* ZnCuSb [F-43m, no. 216]: r²SCAN λ at the reflectance dip 400 nm, dip reflectance 66 %
* In8Pd6Mg [R-3, no. 148]: r²SCAN λ at the reflectance dip 470 nm, dip reflectance 53 %
* Pt2AcLiGe2 [P-3m1, no. 164]: r²SCAN λ at the reflectance dip 410 nm, dip reflectance 33 %
* InZn2Ba [R3m, no. 160]: r²SCAN λ at the reflectance dip 540 nm, dip reflectance 37 %
* Ca2LaYTe4 [P2/m]: r2SCAN+rVV10 λ at the reflectance dip 670 nm, dip reflectance 11 %
* MnCaAs2 [P4/nmm, no. 129]: r²SCAN λ at the reflectance dip 480 nm, dip reflectance 32 %
* Au2V4CN [P-3m1, no. 164]: r²SCAN λ at the reflectance dip 720 nm, dip reflectance 57 %
* ZnMg2La3 [P4/mmm, no. 123]: r²SCAN λ at the reflectance dip 540 nm, dip reflectance 58 %